Calculated properties

1. La3Ni3Ge2 (Cmcm): DFT-r2SCAN ħω_p 1.95 eV, root mean square (RMS) electron velocity on the Fermi surface 2.36 ×10⁵ m/s, resistivity–mean free path product (ρλ) 33.2 ×10⁻¹⁶ Ω m², minimum plasma energy ħω_p 1.53 eV, largest principal plasma frequency 2.47 eV, resistivity scaling figure of merit ρλ for the best axis 22.0 ×10⁻¹⁶ Ω m²
2. Zr3CuAl3Ge2 (P-62m): DFT-r2SCAN ε1 at 633 nm 9.1, imaginary part of the relative permittivity at 633 nm 24
3. ZnTiNb2O8 (P2): DFT-HSE06 calculated min. direct gap 4.20 eV, calculated band gap including spin-orbit coupling 4.13 eV
4. Ru4AlGe3 (P4/mmm): DFT-r2SCAN distance between the nearest ruthenium and germanium atoms 2.54 Å, distance between the nearest ruthenium and aluminum atoms 2.62 Å
5. Ge2SiF8 (C2/m): r2SCAN+rVV10 fluorine 2p occupation number per atom 5.6, centre of gravity of the occupied F 2p states with respect to the top of the valence band -3.86 eV
6. Ca3GaSb3 (Pnma): r2SCAN+rVV10 N_3d(EF) of Ca in states/(eV·Ca atom) 0.002, N_4s(EF) of Ga in states/(eV·Ga atom) 0.008, N_4p(EF) of Ga in states/(eV·Ga atom) 0.001, N_5s(EF) of Sb in states/(eV·Sb atom) 0.001, N_5p(EF) of Sb in states/(eV·Sb atom) 0.011
7. ZrSn2 (P6_222): DFT-r2SCAN position of the reflectivity dip 580 nm, reflectance at the dip 53 %
8. Mn2Co21B6 (Fm-3m): DFT-r2SCAN N_3d(EF) of Mn in states/(eV·Mn atom) 0.39, N_3d(EF) of Co in states/(eV·Co atom) 1.01, N_2p(EF) of B in states/(eV·B atom) 0.27
9. YHfNi10 (Pmmm): DFT-r2SCAN cell volume per atom 12.8 Å³/atom
10. Ca3NiSi2 (Pnma): DFT-r2SCAN EFG tensor eigenvalue Vzz for Ni -2.75 ×10²¹ V/m², EFG asymmetry parameter η at the Ni site 0.89, Ni quadrupolar coupling constant CQ (absolute value) 10.8 MHz, highest Ni NQR frequency 6.07 MHz
11. AgSn2Se3S (R-3m): r2SCAN+rVV10 ε1 at 633 nm 8.2, imaginary part of the relative permittivity at 633 nm 4.1
12. Ca3Cu4Ga2 (C2/m): DFT-r2SCAN resistivity–mean free path product along the worst axis 25.9 ×10⁻¹⁶ Ω m²
13. La2ScIn2 (P4/mbm): DFT-r2SCAN site-averaged Sc spin moment (incl. induced contributions) 0.69 μ_B
14. Fe2Ni9Rh (P4/mmm): DFT-r2SCAN calculated bandgap 0.00 eV
15. LiAg2SbCl6 (R3): DFT-r2SCAN electron eff. mass (ab plane) 1.1 mₑ, electron effective mass along c 4.0 mₑ
16. IrPd2Pt3 (C2/m): DFT-r2SCAN average interband ε₂ between 800 and 2500 nm 83